Calculated properties

[r2SCAN+rVV10] La4SbAs2S (space group #74): NN La–As separation = 3.03 Å, NN La–S separation = 3.10 Å, NN La–Sb separation = 3.16 Å
[r2SCAN meta-GGA] Zr2MnFe3 (space group #166): color coordinate L* = 81, colour parameter a* = -2, yellowness (b*) = 4, C*_ab = 4